Computed values

BP, atomically thin sheet; DFT-PBE (remark: without LO-TO splitting); highest Γ-point phonon frequency: 956 1/cm